Calculated properties

We ran r2SCAN+rVV10 on a surface O atom (bonded to 4 Mg, and to Si of the adsorbate; 0.6 Å above the adsorbate-free surface's top heavy atom) beside intact adsorbed Si2Cl6 on clean (100) surface of MgO (coverage 0.71 per nm²) (remark: a bond of the surface opens) and found that its min. O-Mg bond distance is 2.23 Å, its d_max(O–Mg) is 2.38 Å and its length of the O-Si bond to the adsorbed species is 1.65 Å.